First-principles data

r2SCAN+SOC gives n-type carriers in Cl$_4$Li$_2$Zn (space group Fd$\bar{3}$m) a Seebeck coefficient S at room temperature and doping concentration 1e+18 cm⁻³ of -387 μV/K, a Seebeck coefficient S at room temperature and doping concentration 1e+19 cm⁻³ of -199 μV/K and a Seebeck coefficient S at room temperature and doping concentration 1e+20 cm⁻³ of -76 μV/K. r²SCAN gives Rb2C2O4 (space group Pbam) a √⟨u_a²⟩ of Rb at 298 K of 0.140 angstrom, an RMS atomic displacement (Rb, b axis, 298 K) of 0.140 angstrom, a root mean square atomic displacement (Rb, ∥ c, 298 K) of 0.146 angstrom, a √⟨u_a²⟩ of C at 298 K of 0.114 angstrom, an RMS atomic displacement (C, b axis, 298 K) of 0.114 angstrom and a root mean square atomic displacement (C, ∥ c, 298 K) of 0.130 angstrom. r2SCAN+rVV10 predicts that IrNbS$_4$ (space group Pmn2$_1$) has an rms atomic displacement of iridium per Cartesian direction at 0 K of 0.027 angstrom, an rms atomic displacement of niobium per Cartesian direction at 0 K of 0.036 angstrom and an rms atomic displacement of sulfur per Cartesian direction at 0 K of 0.046 angstrom. r²SCAN gives BaCa$_2$F$_{10}$Sr$_2$ (space group I4/mmm) (T = 300 K) a κ$_L$ along a in a single 100 nm grain of 3.4 W m⁻¹ K⁻¹, an intragrain lattice thermal conductivity along b for a grain size of 100 nm of 3.4 W m⁻¹ K⁻¹ and a lattice contribution to the thermal conductivity along c within one grain of size 100 nm of 1.9 W m⁻¹ K⁻¹.